Calculated properties

With DFT-PBEsol, we obtain for zinc at the gold position ($\mathrm{Zn_{Au}}$) (site 1 of 5) in Au$_{5}$In$_{9}$Sn intermetallic in Cm (1 in every 15 substituted) an electronic density of states near the Fermi level (within about 0.4 eV) of 0.333 states/eV per atom.

Calculations on Sc$_{2}$Se$_{2}$Te in Immm with DFT-HSE06 yield a unit-cell parameter a of 3.970 Å, a b-axis length of 5.366 Å, a lattice parameter c of 12.66 Å, a crystallographic density D$_{x}$ of 4.622 g/cm³, an average nearest-neighbor distance ⟨d$_{NN}$⟩ of 2.733 Å and a minimum atomic pair distance r$_{min}$ of 2.690 Å.

With DFT-HSE06, we obtain for iron at the nickel position ($\mathrm{Fe_{Ni}}$) in palladium nickel germanide (PdNi$_{2}$Ge$_{4}$) in R$\bar{3}$m (1 in every 8 substituted) an electronic density of states near the Fermi level (within about 0.4 eV) of 0.286 states/eV per atom.

With MACE-MPA-0 (machine-learned potential), we obtain for vanadium tin selenide (VSn$_{3}$Se$_{8}$) in P$\bar{3}$m1 (remark: doubtful: it includes the strain energy of another functional's geometry) an E$_{form}$ of -0.39 eV/atom.

With optPBE-vdW, we obtain for the (1 1 0) surface plane of tantalum tungsten carbide (Ta$_{5}$WC$_{6}$) in C2/m (8.9 Å thick layer) (remark: doubtful: it includes the strain energy of another functional's geometry) a surface formation energy of 2.46 J m-2.

With PBEsol+SOC, we obtain for scandium cobalt phosphide (ScCoP) in P31m an electronic density of states near the Fermi level (within about 0.4 eV) of 0.648 states/eV per atom and a largest orbital moment magnitude on any atom of 0.027 μ_B.

With SevenNet-0 (machine-learned potential), we obtain for zirconium titanium nitride (Zr$_{5}$Ti$_{3}$N$_{8}$) in P4/mmm a second-order elastic constant C$_{44}$ of 80.75 GPa and a Poisson's ratio from the Hill-averaged bulk and shear moduli of 0.327.

With DFT-r2SCAN, we obtain for W substituting for Ti in ZrTiGe in I4/mmm (1 in 10) an energy of substitution of 0.33 eV.

Calculations on titanium at the lutetium position ($\mathrm{Ti_{Lu}}$) in lanthanum yttrium lutetium oxide (La$_{2}$YLuO$_{6}$) in P2$_{1}$/c (1 in every 4 substituted) with DFT-r2SCAN yield an energy of substitution of 1.88 eV.

With EAM (force field), we obtain for the (10$\bar{1}$1) surface plane of CoPt$_{2}$Cu$_{2}$ intermetallic in R$\bar{3}$m (4.6 Å thick layer) a surface formation energy of 2.44 J m-2.

With DFT-r2SCAN, we obtain for lithium on a lattice site ($\mathrm{Li_{Cr}}$) (14-fold site) in Cr in Pm$\bar{3}$n (1 in every 32 substituted) an electronic density of states near the Fermi level (within about 0.4 eV) of 0.733 states/eV per atom.

Calculations on francium sodium lithium telluride (Fr$_{4}$Na$_{3}$LiTe$_{4}$) in I$\bar{4}$2m with r2SCANh yield a calculated band gap of 2.71 eV.